First-principles data

NbTaAsP (010) [Pc, monoclinic], 14.3-Å-thick slab
functional: RPBE
remark: doubtful: the gap is so narrow that the bands may be crossed or inverted
calculated smallest direct gap: 0.068 eV

WMo3N2 [Imm2], (100) surface, 6.3 Å film
functional: GGA-PBE
remark: doubtful
density of states within about 0.2 eV of the Fermi level: 0.689 states/eV per atom